Simulation summary

Ba3LaIn4 [P4/mmm] / HSEsol / computed E<sub>g</sub> 0.00 eV
MgCd<sub>2</sub>HgTe<sub>4</sub> [Pm, No. 6], point defect V<sub>Te</sub><sup>×</sup> (next to 1 Cd, 1 Hg and 2 Mg), 32-site supercell, all Δμ = 0 relative to the elemental phases / HSE / defect formation energy 2.35 eV